DFT results

## a 4-atom Al cluster on hydroxylated α-Al2O3(0001), with 15.3 bridging OH per nm², unreacted with the surface
HSE06+D3(BJ)//r2SCAN+rVV10 results
remark: the same calculation in r2SCAN+rVV10 missed its lab check; may include a change of the surface itself; the flat form isn't level
energy of the heaped or upright form less the flat-lying form: -0.91 eV

## Fe5 cluster adsorbed on the bare TiN(111) surface with Ti termination, unreacted on the surface
PBEsol results
remark: the same calculation in r2SCAN+rVV10 missed its lab check; the slab's magnetism may be an artefact; its magnetic state differs between methods
energy of the heaped or upright form less the flat-lying form: 1.31 eV

## adsorbed palladium cluster of 4 atoms on clean GaN(10-10), unreacted on the surface
PBEsol results
remark: the same calculation in r2SCAN+rVV10 missed its lab check
energy of the heaped or upright form less the flat-lying form: 0.08 eV

## a 4-atom Ta cluster on α-cristobalite SiO2(101) with 4.9 single silanols per nm², unreacted with the surface
HSE06+D3(BJ)//r2SCAN+rVV10 results
remark: the same calculation in r2SCAN+rVV10 missed its lab check; may include a change of the surface itself; rests on an intact structure that is metastable against reacting with the surface
energy of the heaped or upright form less the flat-lying form: -0.61 eV